{"formula": "interstitial F in a non-crystalline In-Ga-Zn mixed oxide (In:Ga:Zn = 1:1:2 by moles of metal)", "case": "charge -1, as a fluoride ion, with F bonded to Zn at 2.00 Å, Zn at 2.39 Å, In at 2.49 Å", "xc": "r2SCAN", "remark": "a learned potential made the glass", "largest harmonic vibrational wavenumber with only the defect atoms free to move [1/cm]": 345, "Bader effective charge of that F [e]": -0.81}
{"formula": "fluorine substituting for oxygen in amorphous indium gallium zinc oxide (In:Ga:Zn = 2:1:1)", "case": "charge -1, as a fluoride ion, with two electrons trapped near it, with F bonded to Ga at 1.94 Å, In at 2.14 Å", "xc": "r2SCAN", "remark": "a learned potential made the glass; in a larger cell the conduction band may take its electrons", "largest harmonic vibrational wavenumber with only the defect atoms free to move [1/cm]": 457, "Bader effective charge of that F [e]": -0.81}
{"formula": "a-InGaZnO4 with interstitial F", "case": "charge -1, as a fluoride ion, with F bonded to In at 2.12 Å, Zn at 2.23 Å, In at 2.28 Å", "xc": "r2SCAN", "remark": "a learned potential made the glass", "largest harmonic vibrational wavenumber with only the defect atoms free to move [1/cm]": 419, "Bader effective charge of that F [e]": -0.80}
{"formula": "one added water molecule (whole or as two hydroxyls) in amorphous In-Ga oxide (In:Ga = 3:1)", "case": "charge 0, as two hydroxyls, with O bonded to Ga at 1.97 Å, In at 2.23 Å, In at 2.63 Å, and O bonded to Ga at 1.91 Å, In at 2.28 Å", "xc": "r2SCAN", "remark": "a learned potential made the glass", "largest harmonic vibrational wavenumber with only the defect atoms free to move [1/cm]": 3622, "mean atoms-in-molecules (AIM) charge of that oxygen [e]": -1.29}
{"formula": "one extra H2O molecule (intact or dissociated into two OH groups) in amorphous In-Ga-Zn-O (In:Ga:Zn = 1:3:6)", "case": "charge 0, as two hydroxyls, with O bonded to Ga at 1.93 Å, Zn at 2.18 Å, In at 2.28 Å, and O bonded to Zn at 2.00 Å, Zn at 2.08 Å, Ga at 2.12 Å", "xc": "r2SCAN", "remark": "a learned potential made the glass", "largest harmonic vibrational wavenumber with only the defect atoms free to move [1/cm]": 3711, "mean atoms-in-molecules (AIM) charge of that oxygen [e]": -1.29}